Simulation summary

Task: estimate the B2GP-PLYP-D3(BJ)//ωB97X-D3(BJ) result for the gas-phase dissociative ionization e⁻ + AlMe2(SiH3) → AlMe2⁺ + SiH3 + 2 e⁻ (remark: not checked against measurements).
Answer: 0 K thermochemical threshold energy 9.07 eV

Q: What does rev-vdW-DF2 give for the dissociation of adsorbed SiH2(CH3)2 into adsorbed SiH(CH3)2 and H on Mo(110) (remark: not checked against measurements)?
A: The ΔE_r (each adsorbed species calculated separately) is -0.31 eV.

Q: What does r2SCAN give for F on C's site in 3C-SiC (space group F-43m) (charge +1, F relaxed off the site) (remark: its structure depends on the supercell's size)?
A: The distance r(F–Si) to the 2 nearest Si atoms adjacent to F or to its site before relaxation is 1.79 Å, the F–Si stretching force constant for the 2 nearest Si atoms among the neighbors of F and of its initial site is 2.8 eV/Å², the d(F–Si) for the 3rd–4th closest Si atoms among the neighbours of F and of its original site is 2.57 Å and the F–Si stretching force constant for the 3rd to 4th nearest Si among the neighbors of F and of its initial site is 2.3 eV/Å².

Q: What does PBEsol on r2SCAN geometries give for the cation-centered coherent twin boundary (CTB) on (111) in cubic PbSe (space group Fm-3m) (remark: not checked against measurements)?
A: The fault energy per unit area is 183 mJ/m².

Q: What does HSE06 on r2SCAN+rVV10 geometries give for the (21-30) 180° domain wall in wurtzite Ga0.685Sc0.315N (stepped IDB* (a kink each 2½ cells), propagating through movement of those kinks, one randomly drawn configuration (216 sites)) (remark: not checked against measurements)?
A: The E_DW is 234 mJ/m².

Task: estimate the HSE06 result for interstitial H in loosely packed, low-density amorphous InGaZnO4 (5.53 g/cm³) (N = 168 atoms, sample 8, E_F − E_CBM = 0, with respect to ½H2) (remark: a learned potential made the glass; not checked against measurements; includes a lasting rearrangement of the glass).
Answer: formation energy of the charge -1 defect at its most stable site as an OH group with two electrons trapped alongside -0.35 eV

Task: estimate the scalar-relativistic CCSD(T) result for a pair of neutral Li and Fe atoms in vacuum (lowest-energy state found, with respect to the isolated atoms) (remark: not checked against measurements).
Answer: interaction energy at a separation of 0.3 Å 705.3 eV, interaction energy at a separation of 0.35 Å 476.6 eV, interaction energy at a separation of 0.4 Å 334.4 eV, interaction energy at a separation of 0.45 Å 242.7 eV, interaction energy at a separation of 0.5 Å 181.0 eV and interaction energy at a separation of 0.6 Å 105.9 eV

Task: estimate the RPBE//rev-vdW-DF2 result for the reaction Al(CH3)3I* + Cu* → Al(CH3)2I* + Cu(CH3)* on Al-terminated θ-CuAl2(001) (remark: the surface itself rearranges; only an estimate, as no saddle converged).
Answer: E_a relative to separately adsorbed reactants 0.95 eV

Q: What does DD-r2SCAN give for an aluminum vacancy (VAl) in wurtzite AlN (μ_tot(q = -2) = 1 μB, μ_tot(q = -3) = 0 μB, q = -2 in a metastable atomic configuration) (remark: such barriers missed their lab check, and real ones can be far lower)?
A: The E_b,n (classical, CC diagram, q = -2 before capture) is 1.60 eV, the Marcus activation energy for electron capture by the defect in charge state -2 is 1.69 eV and the hole capture barrier from Marcus theory (initial charge state -3) is 1.87 eV.

Q: What does RPBE//rev-vdW-DF2 give for the surface reaction CH3CHC(O)CHCHCHCH* + O* ⟶ CH2CHC(O)CHCHCHCH* + OH* on the Ni(111) slab (remark: close to its periodic image, so may depend on the cell's size)?
A: The E_a relative to separately adsorbed reactants is 1.17 eV.

Q: What does optB88-vdW//rev-vdW-DF2 give for the reaction SiCl2CH2CHCH2* → SiClCH2CHCH2* + Cl* on Si-terminated IrSi(011) (axes b < a < c) (remark: not checked against measurements)?
A: The ΔE_r (each adsorbed species calculated separately) is -0.39 eV.

Task: estimate the r2SCAN with HSE06 band edges result for a niobium-on-silicon substitution (NbSi) in α-N4Si3 (space group P31c) (6c Wyckoff site, 4-fold coordinated by nitrogen at 1.74 Å on average, optimal growth conditions for incorporation, niobium and silicon chemical potentials of -1.63 and -1.6 eV relative to the pure elements) (remark: an unsure finite-size correction; not checked against measurements).
Answer: ΔE_f(q = -3) with the Fermi energy at the VBM 18.06 eV, ΔE_f(q = -4) with the Fermi energy at the VBM 24.32 eV and ΔE_f(q = -5) with the Fermi energy at the VBM 31.09 eV

Task: estimate the rev-vdW-DF2 result for C2H5 adsorbed on Si-terminated PtSi(011) (axes b < a < c).
Answer: Bader charge on the adsorbate (net) -0.60 e, change in work function due to adsorption of one adsorbate per 1.58 nm² -0.22 eV and highest harmonic vibrational frequency of the adsorbate 3001 cm^-1

Q: What does r2SCAN give for an O atom (bonded to 2 Ga and 2 Zn; 2.77 Å from the defect) at an O vacancy (charge 0; the missing O was bonded to 1 In and 2 Ga; nearest metals Ga at 1.6 Å, Ga at 1.6 Å, In at 2.7 Å, Ga at 3.2 Å and Zn at 3.3 Å) in a-InGaZnO (In:Ga:Zn = 2:1:2) (remark: not checked against measurements; a learned potential made the glass; with the core hole its sign may differ)?
A: The initial-state O 1s core-level binding energy shift relative to the O average in the defect-free film is -0.02 eV and the initial-state ΔBE(O 1s) vs. the same atom without the defect is -0.18 eV.

Task: estimate the r2SCAN+rVV10 result for the reaction Zr-O + H2O → Zr-OH + H-O of one molecule with one Zr-O bond in amorphous ZrO2 (at one 2.02 Å bond picked as typical, with the attacked Zr bonded to 7 O, and the leaving O to 3 Zr at angles of 107° and 145° to the bond) (remark: a learned potential made the glass; other bonds change too; the attacked bond doesn't fully break).
Answer: ΔE_ZPE for the reaction (starting from the free gas and the empty glass) 0.13 eV

Task: estimate the r2SCAN result for polar orthorhombic (Pca21) HfO2 with Ca on 3.12% of the cation sites and compensating vacancies on 1.56% of the O sites ((111) film at -1% biaxial strain, one quasi-random Hf31CaO63 cell, uniform polarization reversal with the polar and spacer layers swapping roles) (remark: not checked against measurements).
Answer: ΔE_sw (switching barrier) 71.4 meV per formula unit, energy difference between the reversed and initial states at fixed dopant positions 21.7 meV per formula unit and spontaneous polarization P_s (half the switched charge along c) 50.0 μC/cm2

Q: What does LAK on r2SCAN geometries give for an O atom (bonded to 1 Ga and 3 Zn; 3.61 Å from the defect) at interstitial H (charge -1; as a hydroxyl; nearest metals In at 2.4 Å, In at 2.5 Å, Ga at 2.6 Å, Zn at 2.7 Å and Zn at 2.8 Å) in a-InGaZnO (In:Ga:Zn = 3:1:2) (remark: such values missed their lab check; a learned potential made the glass; metals trap two of the electrons, and in HSE06 such forms are almost never as stable as charge +1)?
A: The oxygen-17 quadrupolar coupling C_Q is -3.48 MHz.

Task: estimate the TASK result for beta-ZrSi (space group Cmcm) (remark: not checked against measurements).
Answer: areal ballistic conductance for transport normal to the (111) plane 0.310 ×10¹⁵ S/m² and ⟨G/A⟩ in the ballistic limit, averaged over all plane normals 0.317 ×10¹⁵ S/m²

Q: What does r2SCAN on HSE06 geometries give for a gold-on-silicon substitution (AuSi) in quartz (O2Si) (space group P3221) (charge +1, spin 1, about C1 symmetry, nucleus: Au with 4 O at 1.87 to 1.89 Å, part of the defect and with the most spin)?
A: The local spin population from Voronoi analysis is 0.401 electrons.

Q: What does r2SCAN give for Li/Zr co-doped zinc-blende GaN (4.17% Li and 8.33% Zr, as fractions of cation sites) (stress-free, Ga42Zr4Li2N48 SQS supercell, one configuration) (remark: not checked against measurements)?
A: The energy relative to the wurtzite phase is 50.1 meV per formula unit.

Q: What does PBEsol ΔSCF on r2SCAN+rVV10 geometries give for a C atom (in C12H15Ru; bonded to H and 2 C; one of 3 alike) of reacted (benzene)(1,3-cyclohexadiene)ruthenium (turned into C12H15Ru (with H from the slab, on Si)) on Si0.5Ge0.5(100)-(2×1), with one H on each dimer atom (coverage 0.82 per nm²) (remark: not checked against measurements; one random arrangement of the alloy; other products may be lower; less sure, as electrons probably drifted into a level that the hole pulls down)?
A: The core-level C 1s binding-energy shift (relative to C bonded to H, 2 C and Ru in gaseous Ru(C6H6)(chd), 1.41, 1.42 and 2.24 Å from its heavy neighbours) is -0.93 eV.

Task: estimate the r2SCAN result for an O atom (neighbours Ga at 1.90 Å (which has 5 O), In at 2.06 Å (4 O), In at 2.18 Å (6 O); 2.57 Å from the defect) at interstitial H (charge -1; as H on metal; nearest metals Zn at 1.7 Å, In at 2.0 Å, Zn at 3.0 Å, In at 3.0 Å and Zn at 3.5 Å) in a-InGaZnO (In:Ga:Zn = 2:1:3) (remark: not checked against measurements; a learned potential made the glass; usually not the lowest form at this charge; without the cell's charged background, about 0.2 eV higher per unit of positive charge; with the core hole its sign may differ).
Answer: initial-state O 1s core-level binding energy shift relative to the O average in the defect-free film -0.34 eV and initial-state ΔBE(O 1s) vs. the same atom without the defect -0.47 eV

Task: estimate the r2SCAN ΔSCF on r2SCAN+rVV10 geometries result for an Ir atom (bonded to 9 C) of gaseous (1,3-cyclohexadiene)(methylcyclopentadienyl)iridium (Ir(MeCp)(chd)) (in the isolated-molecule limit) (remark: its lab check passed, but lacked some of these elements; its calibration, in a metal, may not carry over; less sure for a transition metal in a compound).
Answer: Ir 4f7/2 ionization potential (IP, relative to vacuum, aligned to one experimental line) 66.66 eV

Q: What does HSE06 on r2SCAN+rVV10 geometries give for nonpolar layered hexagonal GaN with its layers held flat and beryllium substituting for 4.17% of the cations and oxygen for 4.17% of the anions (stress-free, Ga46Be2N46O2 SQS supercell, one configuration) (remark: this method missed its lab check)?
A: The calculated bandgap energy (counting any defect levels) is 2.74 eV.

Q: What does HSE06+rVV10 on r2SCAN+rVV10 geometries give for one Na atom on free-standing monolayer 1T-TiS2 with one S vacancy in the upper face (remark: the same calculation in r2SCAN+rVV10 missed its lab check)?
A: The E_sheet + E_free atom − E_sheet+atom at the most stable site is 2.98 eV, the transition-state energy for penetration relative to the free atom is 0.96 eV, the most favorable site energy, adatom on the perfect sheet as reference is -0.20 eV and the energy relative to an adatom on the pristine sheet at the transition state for passing through is 3.74 eV.

Q: What does ωB97M-V/SMD//B3LYP-D4 give for the oxidative attack of HO2⁻ on the Si–Si bond of the Si(SiH3)(OH)2–SiH3 cluster model of Si in water (stepwise oxidation mechanism, 3 additional explicit waters, etchant concentration 1 mol/L) (remark: this method missed its lab check)?
A: The ΔE_el(separated reactants → reactant complex) is -77.1 kJ mol⁻¹, the electronic energy of the first transition state (Si-O bond formation) relative to the separated reactants is -55.0 kJ mol⁻¹, the ΔE_elec of the intermediate (adduct) vs. separated reactants is -70.7 kJ mol⁻¹, the electronic energy of the second transition state relative to the separated reactants (Si-O forms, Si-Si breaks, O-O breaks and 3 H transfers) is -58.9 kJ/mol and the relative electronic energy of the product complex (separated reactants set to zero) is -623.4 kJ mol⁻¹.

Task: estimate the harmonic transition-state theory on rev-vdW-DF2 result for the reaction Ru(cod)(CO)3* → Ru(cod)(CO)2* + CO* on Ru(0001) (cod: 1,5-cyclooctadiene) (remark: this method missed its lab check on barriers; a ligand is bound by another atom than usual; the saddle is mainly another motion than the bond's breaking).
Answer: log10 of the forward rate constant in s⁻¹ at 200 °C 12.4, log10 of the forward rate constant in s⁻¹ at 300 °C 12.5 and log10 of the forward rate constant in s⁻¹ at 400 °C 12.7

Task: estimate the B3LYP-D4/C-PCM result for the first intermediate in the aqueous cleavage of the Si-O bond of Si(OH)3-OSiH3 (a cluster model of SiO2) by water (helped by NH4⁺) (3 further explicit waters, etchant at 1 mol/L, associative path; at this point: adduct).
Answer: Si-O bond distance (bond to the leaving group) 1.741 Å

Q: What does RPBE//r2SCAN+rVV10 give for the reaction HBr(g) → HBr(surface, split or whole) on α-Al2O3(0001) (initially bare) at a coverage of 5.1 HBr/nm² (1.37 nm^2 surface supercell) (remark: not checked against measurements)?
A: The coverage-averaged reaction energy, 0 → this coverage is -1.56 eV and the mean differential reaction energy over the coverage step from 2.9 per nm² to this coverage is -1.37 eV.

Q: What does LDA give for polar orthorhombic (Pca21) Hf0.5Zr0.5O2 with V on 12.5% of the cation sites and compensating vacancies on 3.12% of the cation sites (stress-free, one quasi-random Zr14Hf13V4O64 cell, uniform polarization reversal with the polar and spacer layers swapping roles) (remark: not checked against measurements)?
A: The energy difference between the reversed and initial states at fixed dopant positions is 28.9 meV per formula unit and the spontaneous polarization P_s (half the switched charge along c) is 49.1 μC/cm2.

Q: What does ωB97M-V//ωB97X-D3(BJ) give for gaseous W(O)H2⁻ (anion of: dihydridooxotungsten) (remark: a ground state's spin is unsure)?
A: The 2S+1 (ground state) is 2.

Q: What does r2SCAN-D4/SMD//B3LYP-D4 with no outer waters give for the aqueous conversion of [Ag(C2O4)(H2O)2]⁻ (roughly tetrahedral, singlet, ligand bound by 2 carboxyl O) to [Ag(C2O4)(H2O)]⁻ (trigonal planar, singlet, ligand bound by 2 carboxyl O) (balanced by liquid water; ligand, in any protonation state: oxalate) (remark: not checked against measurements)?
A: The standard Gibbs free energy change at 25 °C is -2.9 kJ mol⁻¹.